DFT results

Within BEEF-vdW, Ta5Rh (Cmmm) (+3% uniaxial strain along [100], other dimensions held) is found to have a calculated band gap of 0.00 eV.
orthorhombic N1 O1 Sb1 (I212121) was studied in DFT-LDA (remark: doubtful: it relaxed to a cell whose proportions differ from the given one's by over 8%), where its calculated band gap equals 0.98 eV.